DFT results

Within r2SCAN+rVV10, C6H3ClN2O4 (space group P21/c) is found to have a ⟨V_Bader⟩(C) of 9.9 Å³, a ⟨V_Bader⟩(H) of 5.8 Å³, a ⟨V_Bader⟩(O) of 16.2 Å³, a ⟨V_Bader⟩(N) of 6.6 Å³ and a ⟨V_Bader⟩(Cl) of 30.2 Å³.
Within r2SCAN+U, LiSrTiF₆ (space group Cc, no. 9) is found to have a ⟨V_Bader⟩(Li) of 2.9 Å³, a ⟨V_Bader⟩(Sr) of 17.6 Å³, a ⟨V_Bader⟩(Ti) of 8.0 Å³ and a ⟨V_Bader⟩(F) of 15.9 Å³.